Computed values

Li6AsPO8 (Pm, no. 6) by PBE => formation energy -2.2 eV/atom
β-Ge3N4 (P6_3/m, no. 176), (0001) face, slab thickness = 4.6 Å by PBE0@PBE => calculated lowest direct bandgap 2.263 eV
BaSr4O5 (Immm, no. 71), neutral oxygen vacancy (site 1 of 3), supercell of 30 atoms by PBEsol+D3(BJ) (remark: doubtful: a missing or small moment may come from starting with too little spin, or none) => calculated largest eigenvalue gap in the neighborhood of the Fermi level 2.548 eV, calculated gap between the highest occupied and lowest unoccupied levels 0.000 eV
RuAl2 (I4/mmm), neutral Ru vacancy, 27-atom cell, Al-rich by PBE (remark: doubtful) => formation energy 0.9 eV